## NbIrNiZn (space group I$\bar{4}$m2)
PBEsol results
remark: doubtful: the average over energy may be far from the value at the Fermi level itself, and can even change the other way
average DOS within approximately ±0.4 eV of the Fermi level: 0.594 states/eV per atom

## PdSi$_2$P$_3$ (space group Imm2), As dopant on a P site (As$_{\mathrm{P}}$) (next to 2 Pd and 2 Si), 1 in 15
r2SCAN+SOC results
average DOS within approximately ±0.4 eV of the Fermi level: 0.137 states/eV per atom

## Na2ZrSe3 (space group C2/m), (010) surface, 12.0 Å film
PBEsol results
E$_{surf}$: 0.71 J/m2

## Ag2SiS3 (space group Cmc21), (100) surface, 17.1 Å film
HSE06 results
calculated band gap: 2.72 eV

## Cs5Br3I2 (space group C2/m), neutral Br vacancy (5-fold site), 30-atom cell
r2SCAN+D3(BJ)-ATM results
net spin magnetisation per cell: 1 Bohr magnetons
largest on-site spin moment: 0.030 Bohr magnetons

## Nb$_3$WTe$_8$, isolated sheet
PBEsol results
remark: doubtful: the cell and its end members may not have kept one structure
enthalpy of mixing from the two-dimensional end members WTe$_2$ and NbTe$_2$ of the same structure type: 4.325 meV per atom

## MoW$_3$Co$_2$Ni$_8$Cu$_2$ (space group I4/mmm)
PET-OMat-S (machine-learned potential) results
average volume per atom: 12.1 A^3/atom

## PdNi$_4$In (space group F$\bar{4}$3m), Sn dopant on an In site (Sn$_{\mathrm{In}}$), 1 in 4
MS-B86bl results
average DOS within approximately ±0.4 eV of the Fermi level: 1.049 states/eV per atom